Calculations on K₄BeBi₂ (R3̄m) with r2SCAN yield a mean electron mass of 0.23 electron masses.
With rVV10, we obtain for InSbGeTe4 (R3m) (-1% biaxial strain in the (0001) plane) an energy relative to the unstrained cell of 1.355 meV/atom and a mean in-plane stress, positive in tension of -0.686 GPa.
Calculations on BaPt3 (R-3m) with PBEsol (remark: without LO-TO splitting) yield a top optical phonon of 169 cm⁻¹.
With r2SCAN+D3(BJ), we obtain for Ba₃Sc₂S₆ (I4/mmm) (remark: without LO-TO splitting) a top optical phonon of 415 cm⁻¹.
Calculations on BaYB2O6 (R-3) (on the lattice of BaScB2O6) with r2SCAN yield a calculated band gap of 0.00 eV.
Calculations on Cu3Au-type Ni₃Mn with r2SCAN yield a density of states within about 0.2 eV of the Fermi level of 0.475 states/eV per atom, a spin polarisation near the Fermi level of -30.11 % and a largest spin moment on one atom of 3.615 μB. As measured, Ni3Mn (Pm-3m) has an ordered moment of 3.2 μB (for Mn, ordered alloy).
Calculations on ScIrCo₄ (F4̄3m) with HISS yield a density of states within about 0.2 eV of the Fermi level of 0.583 states/eV per atom, a spin polarisation near the Fermi level of -60.11 % and a largest spin moment on one atom of 2.050 μB.
With sX-LDA, we obtain for CSi3 (P-6m2) (+2.25% biaxial strain in the (0001) plane) a calculated band gap of 0.00 eV.
With PBEsol, we obtain for Rb2TeBrCl5 (Cm) a volume of 30.7 Å³ per atom.
Calculations on vacancy-ordered layered perovskite cesium bismuth bromide with rev-vdW-DF2 yield a calculated band gap of 2.37 eV. Measurements on it find a band gap of 2.59 eV (undoped).
Calculations on Sc₃In₃Ga₂N₈ (P2/m) with PBEsol yield a bulk modulus of 199 GPa.
Calculations on ordered Al₀.₅Ga₀.₅N (R3m) (+1.6% biaxial strain in the (0001) plane) with vdW-DF-C09 yield an energy relative to the unstrained cell of 7.513 meV/atom and a mean in-plane stress, positive in tension of 6.622 GPa.